With r2SCAN, we obtain for wurtzite GaP (+0.8% [11-20] uniaxial strain) an energy relative to the unstrained structure of 0.562 meV atom⁻¹ and a uniaxial stress σ (positive in tension) of 1.214 GPa.

With PBEsol, we obtain for Li2S (Pnma) (-0.5% biaxial strain in the (100) plane) an energy relative to the unstrained structure of 0.235 meV atom⁻¹ and a half-trace of the in-plane stress tensor (compression negative) of -0.541 GPa.

Calculations on Ga5PAs4 (I-4m2) (+0.8% biaxial strain in the (001) plane) with GFN1-xTB (tight binding) yield an energy relative to the unstrained structure of 0.766 meV atom⁻¹ and a half-trace of the in-plane stress tensor (compression negative) of 0.663 GPa.

Calculations on B19 PtV (Pmma, no. 51) (+3% [001] uniaxial strain) with PET-OMAD-S (machine-learned potential) yield an energy relative to the unstrained structure of 12.67 meV atom⁻¹ and a uniaxial stress σ (positive in tension) of 9.321 GPa.

Calculations on trigonal AgAuCl6 (P312, no. 149) (+3.38% shear deformation between [0001] and [1-100]) with MACE-MPA-0 (machine-learned potential) yield an energy relative to the unstrained structure of 0.517 meV atom⁻¹ and a shear stress τ of 0.198 GPa.

Calculations on tetragonal Al2GaInN4 (I-42m, no. 121) (+2.4% (001) biaxial strain) with PBEsol yield an energy relative to the unstrained structure of 8.619 meV atom⁻¹ and a half-trace of the in-plane stress tensor (compression negative) of 4.894 GPa.

With PET-MAD-S 1.6 (machine-learned potential), we obtain for rhombohedral ZnMgO2 (R3m, no. 160) (+2% (0001) biaxial strain) an energy relative to the unstrained structure of 7.977 meV atom⁻¹ and a half-trace of the in-plane stress tensor (compression negative) of 5.192 GPa.

Calculations on hexagonal BaBr2 (ε = +3% along [1-100], all other strain components zero) with r2SCAN yield an energy relative to the unstrained structure of 4.293 meV atom⁻¹ and a uniaxial stress σ (positive in tension) of 1.282 GPa.

Calculations on monoclinic Li3Cs2At5 (C2/m, no. 12) (+3.6% (100) biaxial strain) with PBEsol yield an energy relative to the unstrained structure of 4.158 meV atom⁻¹ and a half-trace of the in-plane stress tensor (compression negative) of 0.442 GPa.

With PET-MAD-S 1.6 (machine-learned potential), we obtain for NiAs-type PdTe (-1.2% (10-10) biaxial strain) an energy relative to the unstrained structure of 1.935 meV atom⁻¹ and a half-trace of the in-plane stress tensor (compression negative) of -1.153 GPa.

With MACE-MPA-0 (machine-learned potential), we obtain for Bi12SnO20 (I23) (-2.4% uniaxial strain along [111]) an energy relative to the unstrained structure of 1.804 meV atom⁻¹ and a uniaxial stress σ (positive in tension) of -1.425 GPa.

Calculations on orthorhombic B2NP (Pmn21, no. 31) (-2.25% [010] uniaxial strain) with GFN1-xTB (tight binding) yield an energy relative to the unstrained structure of 7.289 meV atom⁻¹ and a uniaxial stress σ (positive in tension) of -11.80 GPa.